bare Ru(0001), reaction Co(iPr-amd)2 → C16H33CoN4* + H* (by C-H scission; Co(iPr-amd)2 = bis(N,N'-diisopropylacetamidinato)cobalt), 1.57 nm² cell by optB88-vdW//r2SCAN+rVV10 (remark: r2SCAN+rVV10 missed its lab check on barriers; the adsorbed molecule has a nearly broken bond) -> activation barrier relative to the adsorbed state 0.54 eV
clean TiN(100), reaction [C6H5O3P]H* + MoCl5 → [C6H5O3P]MoCl4* + HCl at a full inhibitor layer of phenylphosphonic acid (bound by PhPO3H2 → PC6H6O3* + ½ H2; 4.5 per nm²), less one molecule per cell,, 1.78 nm² periodic slab model by r2SCAN+rVV10 (remark: not checked against measurements) -> energy change of reaction from isolated reactants to adsorbed products -0.01 eV, reaction energy including product desorption, relative to the separated reactants -0.19 eV
ZnO(0001) (wurtzite, hydroxylated, bridging OH 5.6/nm²), reaction O-[C3H9Si]* + Hf(NMe2)4 → O-Hf(NMe2)3* + [C3H9Si]NMe2 (Hf(NMe2)4 = tetrakis(dimethylamido)hafnium) at a full inhibitor layer of (dimethylamino)trimethylsilane (bound by SiMe3(NMe2) + H* → SiC3H9* + C2H7N; 2.8 per nm²), 1.44 nm² supercell, gas pressure 10 Pa by transition-state theory on rev-vdW-DF2//r2SCAN+rVV10 (remark: not checked against measurements; a higher saddle may lie on the way; from a constrained structure, not a true saddle; the polar slab has an unscreened field; the separated products may be too high; with estimated vibrations) -> log10(r_net / s⁻¹) per site at 150 °C, competing reactions neglected -41.7, log10(r_net / s⁻¹) per site at 250 °C, competing reactions neglected -35.2, log10(r_net / s⁻¹) per site at 350 °C, competing reactions neglected -30.8
clean C54-TiSi₂(001), H2O adsorbed on a full inhibitor layer of aniline (bound by aniline → C6H6N* + H*; 4.5 per nm²), 1.57 nm² supercell, gas pressure 10 Pa by transition-state theory on rev-vdW-DF2//r2SCAN+rVV10 (remark: r2SCAN+rVV10 missed its lab check on layers' densities and losses; the slab has a lower form) -> log10 of the equilibrium fractional coverage of the molecular (non-dissociated) precursor state at 250 °C, ignoring its reactions -5.5